Calculated properties

amorphous InGaZnO4 with 6.9 OH per nm², etch step *Ga + *OH + HF(g) + HF(g) → *Ga-F + HF(g) + H2O(g) (HF turning OH into H2O, with a second HF as the proton's relay, with its F going to Ga), 1.16 nm² cell by rev-vdW-DF2//r2SCAN+rVV10 (remark: not checked against measurements; one patch of a glass that a learned potential made; the surface is metastable, as it has a lower form) => reaction energy (from the separated reactants to the separated products) -0.36 eV, reaction energy (from the separated reactants to the separated products, at the best site found) -0.35 eV
Si(100)-(2×1), with one H on each dimer atom, reaction [C4H9O3P]H* + Ru(EtCp)2 → [C4H9O3P]Ru(EtCp)* + EtCpH (Ru(EtCp)2 = bis(ethylcyclopentadienyl)ruthenium) at a full inhibitor layer of butylphosphonic acid (bound by BuPO3H2 + H* → PC4H10O3* + H2; 5.1 per nm²), 1.18 nm² cell, gas at 10 Pa by transition-state theory on optB88-vdW//r2SCAN+rVV10 (remark: not checked against measurements; from a constrained structure, not a true saddle; the final products' energy is unknown; with estimated vibrations) => log10 of the net rate per site in s⁻¹, ignoring competing reactions (150 °C) -73.3, log10 of the net rate per site in s⁻¹, ignoring competing reactions (250 °C) -60.0, log10 of the net rate per site in s⁻¹, ignoring competing reactions (350 °C) -50.8
Pd13Ga5 in C2/m, r2SCAN structure, axes b < c < a by r2SCAN + SOC + Boltzmann transport with a constant mean free path (remark: the same calculation in r2SCAN missed its lab check) => apparent carrier density from the size of the mean Hall coefficient at 295 K 2.68 ×10²² cm⁻³, Hall mobility at 295 K per nm of mean free path 1.06 cm²/(V s)
gas-phase ligand exchange Ru(MeCp)2 + AlH3 → RuH(MeCp) + AlH2(MeCp) by PW6B95-D3(BJ)//ωB97X-D3(BJ) (remark: not checked against measurements) => transition-state enthalpy at 298 K (relative to the separated reactants, singlet path, step 1 of 2) 59.8 kJ/mol